At the HSE06 level, a Ge atom (bonded to 1 Si at 2.40 Å and 2 Ge at 2.44 to 2.58 Å; 2.1 Å from the defect's centre; 6.3 Å into the Si0.5Ge0.5 from the interface) at a Si vacancy (charge 0; 4.9 Å into the Si0.5Ge0.5 from the interface) in a stack of Si₀.₅Ge₀.₅ biaxially strained to match the underlying Si(001) substrate (remark: one small model of the interface) shows a ground-state intrinsic atomic orbital charge q_IAO of Ge of -0.05 e.